First-principles data

- Sr5Ag2Zn (space group I4/mcm): DFT (r2SCAN) d<sub>NN</sub>(Ag–Ag) 2.87 angstrom, closest Sr–Ag contact distance 3.39 angstrom, closest Sr–Zn contact distance 3.58 angstrom